[r²SCAN] La4 Rh2 Sn1 [Cc, No. 9]: lanthanum 5d density of states at the Fermi energy per eV per lanthanum atom = 0.75, lanthanum 4f density of states at the Fermi energy per eV per lanthanum atom = 0.068, rhodium 4d density of states at the Fermi energy per eV per rhodium atom = 0.20, tin 5s density of states at the Fermi energy per eV per tin atom = 0.018, tin 5p density of states at the Fermi energy per eV per tin atom = 0.35
[r2SCAN + SOC] Co2 Fe7 [P-3m1, No. 164]: cobalt orbital moment m_orb for S ∥ c = 0.067 μB, orbital magnetic moment of cobalt with spins along the a axis = 0.066 μB
[r²SCAN] ordered Hf0.75Ti0.25Sb0.5As0.5 [P3m1, No. 156]: average volume per atom = 21 Å3/atom
[r²SCAN] YScPdCu [F-43m]: real dielectric function ε_1(633 nm) = -5.5, Im(ε) at 633 nm = 8.8